{"compound": "Ta3Nb5Au2", "space_group": "Amm2, no. 38", "system": "external pressure of 4 GPa", "method": "r²SCAN", "cell volume per atom [Å³ per atom]": 17}
{"compound": "GaAl3N3P", "space_group": "Amm2, no. 38", "system": "uniaxially strained by -1.5% along [010], zero transverse strain", "method": "mBEEF", "E_strained − E_unstrained [meV/atom]": 2.518, "uniaxial stress (+ tensile, − compressive) [GPa]": -4.788}
{"compound": "InBSb2", "space_group": "P-4m2, no. 115", "system": "+0.8% [001] uniaxial strain", "method": "GGA-PBEsol", "c-axis resistivity scaling figure of merit (ρ_0λ) [10⁻¹⁶ Ω m²]": 96.39, "E_strained − E_unstrained [meV/atom]": 0.397, "uniaxial stress (+ tensile, − compressive) [GPa]": 0.601}
{"compound": "Ca3AgSn2", "space_group": "P4/mmm, no. 123", "method": "r2SCAN+SOC", "DOS within ~0.2 eV of E_F [states/eV per atom]": 0.443}
{"compound": "TiTeHI", "space_group": "R3m, no. 160", "method": "r2SCAN+D3(BJ)", "reciprocal of the direction-averaged inverse hole effective mass [m_e]": 0.841}
{"compound": "Ag4Al3", "space_group": "Immm, no. 71", "system": "(001) plane strained biaxially by -1%", "method": "HSE", "cell volume per atom [Å³ per atom]": 16}
{"compound": "NbWSbP", "space_group": "Imm2", "method": "TM", "enthalpy of formation [eV per atom]": -0.3}
{"compound": "Sc4PdNi2Cu", "space_group": "R-3m", "system": "+1% biaxial strain in the (10-10) plane, other dimensions held", "method": "r2SCAN+rVV10", "DOS within ~0.2 eV of E_F [states/eV per atom]": 0.623, "E_strained − E_unstrained [meV/atom]": 2.699, "mean in-plane stress (negative in compression) [GPa]": 2.501}